Formula, Case, Theory, Remark, Result
In on Al's site near the interface of Al2O3 on As-terminated In0.5Ga0.5As(001), "5.1 Å into the amorphous Al2O3 from interface 1, the upper As-terminated (001) face of In0.5Ga0.5As against Al2O3, at a site bonded to 5 O", HSE06 hybrid DFT, one site in one model; this method missed its lab check, "Fermi-contact term A_iso for In-115, atom of highest spin density, q = -1 8355.3 MHz"
In-Ga-O in the amorphous phase (In:Ga at. ratio 1:5), "Ga atom (with a share of the trapped electrons; neighbours O at 1.90, 1.95 and 2.04 Å; nearest metal In at 2.66 Å; 2.61 Å from the defect) at interstitial H (charge -1; as a hydroxyl; nearest metals Ga at 2.4 Å, Ga at 2.6 Å, Ga at 2.7 Å, Ga at 2.7 Å and Ga at 2.8 Å)", r2SCAN meta-GGA, "such values missed their lab check; a learned potential made the glass; metals trap two of the electrons, and in HSE06 such forms are almost never as stable as charge +1", nuclear quadrupole coupling constant C_Q of ⁷¹Ga -35.5 MHz; EFG tensor asymmetry 0.35
rhombohedral bismuth selenide, Ti_Bi defect, DD-RSH-CAM, this method missed its lab check on levels, zero-phonon transition energy for electron capture by the q = +1 defect 0.48 eV; structural relaxation energy after a defect of charge +1 captures an electron 0.32 eV; mean phonon energy Eph for capture of an electron by the +1 charge state 21 meV; lower-bound estimate of the Huang–Rhys parameter S for electron trapping in charge state +1 14.8; classical nonradiative multiphonon (NMP) barrier for electron capture in charge state +1 0.02 eV
gas-phase ligand exchange NbH3Cp2 + AlH3 → NbH4Cp + AlH2Cp, -, transition-state theory with Eckart tunneling on ωB97M-V//ωB97X-D3(BJ), "not checked against measurements; in ωB97M-V at 300 °C it's limited by the products' separation, so only an upper bound", common logarithm of the limiting high-pressure reaction probability per collision at 100 °C -27.3; common logarithm of the limiting high-pressure reaction probability per collision at 200 °C -20.7; common logarithm of the limiting high-pressure reaction probability per collision at 300 °C -16.5; common logarithm of the limiting high-pressure reaction probability per collision at 400 °C -13.5